Computed values

We ran GGA-PBEsol on monoclinic Sr2CdAgIn2 in Cm and found that its cell volume per atom is 27.3 Å^3/atom.